Simulation summary

formula, space group, case, method, adsorption energy of NH3 calculated with the r²SCAN functional [eV]
RuPdSbTe3, "P21, monoclinic", "(001) surface, slab: large", r2SCAN, -1.11